Computed values

We ran GGA-PBEsol on orthorhombic Ga2YLa (Amm2, No. 38) and found that its formation energy is -0.6 eV/atom.
We ran HISS+SOC on monoclinic PbSnAu2Na2O4 (C2, No. 5) (in the unit cell of Ag2Au2SnPbO4) and found that its calculated smallest direct gap is 2.335 eV.
When PdCuAl2 (P4/mmm) is calculated with r2SCAN+D3(BJ)-ATM, the volume is 13 Å³/atom.
When rhombohedral YAlO3 (yttrium orthoaluminate) (R3c, No. 161) (in the unit cell of BiAlO3) is calculated with WC, the calculated band gap is 5.1 eV.